First-principles data

At the r2SCAN+rVV10 level, ThGeSe [I4/mmm] (wavelength: 633, thickness: 10) shows a least plasma energy over polarisations of 1.03 eV, a reflectance at 633 nm of 32 %, a plasmonic quality −ε1/ε2 at 633 nm of 0.00, a lightness L* of 65, a redness a* of -1 and a yellowness b* of -6.